Q: What does HSE06 on r²SCAN geometries give for an O atom (bonded to 2 In and 1 Ga; 3.34 Å from the defect) at an O vacancy holding one H (charge +1; as H on metal; the missing O was bonded to 1 In and 2 Ga; nearest metals Ga at 1.8 Å, Ga at 1.9 Å, In at 2.4 Å, Ga at 3.2 Å and Ga at 3.5 Å) in amorphous oxide with a metal composition of In:Ga:Zn = 1:4:1 (remark: such values missed their lab check; a learned potential made the glass)?
A: The ¹⁷O quadrupolar coupling constant C_Q is 5.63 MHz.

Task: estimate the optB88-vdW//rev-vdW-DF2 result for the reaction Al(CH3CH(CH2)CH3)I2* → Al(CH3CH(CH2)CH3)I* + I* on Al/Cu-terminated η2-CuAl(001) (axes b < c < a) (remark: this method puts whole depositions too far uphill).
Answer: reaction energy for separately adsorbed reactants and products 0.19 eV

Q: What does HISS + one-dimensional multiphonon theory with HSE06 coupling give for W on Hf's site next to a vacancy of O in monoclinic HfO2 (P21/c) (on the O site with 3 Hf neighbours at a mean 2.08 Å, net spin 2 μB at charge 0 and 3 μB at charge -1, in a metastable form at charge 0) (remark: such values missed their lab check badly, and real capture can be far faster)?
A: The direct multiphonon electron capture cross-section at 300 K, charge state 0 is 3e-15 cm².

Task: estimate the LAK on r²SCAN geometries result for an O vacancy with one H 2.7 Å away (charge 0; as H on metal; the missing O was bonded to 2 In and 1 Zn; the metals nearest to the vacant site are In at 1.7 Å, Zn at 2.1 Å, In at 2.2 Å, In at 3.1 Å and Zn at 3.7 Å) in a-InZnO (In:Zn = 1:1) (remark: not checked against measurements; a learned potential made the glass; this form is never the stable one in HSE06).
Answer: rms width of the whole ESR spectrum from In, Ga and H hyperfine coupling 248.8 mT, standard deviation of the complete electron paramagnetic resonance line shape from hyperfine coupling to all indium, gallium and hydrogen nuclei but the single largest contributor 7.4 mT and participation ratio P of the spin distribution (~160-atom cell, whole cell = 1) 0.042